{"formula": "Pca2₁ ZrO₂ with 12.5% Sc on cation sites, compensated by vacancies on 3.12% of O sites", "case": "(001)-oriented film at +2% biaxial strain, single Zr₂₈Sc₄O₆₂ special quasirandom structure", "xc": "LDA", "remark": "not checked against measurements; the polar phase is strongly distorted", "lattice constant a [Å]": 5.251, "lattice constant b [Å]": 5.125, "lattice constant c [Å]": 4.992}